1. α-quartz SiO2(10-10) with a vicinal OH density of 7.6 per nm², band of the symmetric C-H stretch of CH3 bonded to Si (3 modes per cell) at the reacting site after the step O-H* + SiMe3(NMe2) → O-SiMe3* + HNMe2, 1.3 nm² cell: r2SCAN+rVV10 (remark: such values missed their lab check in r2SCAN+rVV10; the product may have lower forms) lower end of the band's harmonic frequency range 3011 cm⁻¹, highest harmonic frequency in the band 3024 cm⁻¹
2. dimerized Si(100) slab (2×1 reconstruction, one terminal H per dimer atom), band of the umbrella of CH3 bonded to C (mixed with the wag of CH2 bonded to C and N; 7 modes per cell) at the reacting site after the step Si-H* + Hf(NEt2)4 → Si-Hf(NEt2)3* + HNEt2, 1.2 nm² cell: r2SCAN+rVV10 (remark: the product may have lower forms) lower end of the band's harmonic frequency range 1370 cm⁻¹, highest harmonic frequency in the band 1395 cm⁻¹, harmonic frequency (E ⊥ surface) 1389 cm⁻¹, harmonic wavenumber ν̃ probed by an in-plane electric field 1380 cm⁻¹